First-principles data

Compound & System & Theory & Bader charge of Ru (ground state) [e] & Bader charge of Ru (with the core hole, counting its charge) [e] \\
\hline
Ru(0001)-(2×2) with 0.25 ML of O in hcp sites & surface Ru atom (bonded to O and 9 Ru, and to C and Co of the adsorbate; 1.1 Å below the adsorbate-free surface's top heavy atom; one of 2 alike) beside intact adsorbed CoCp(CO)2, 0.99 nm⁻² coverage & r2SCAN on r2SCAN+rVV10 geometries & 0.27 & -0.05 \\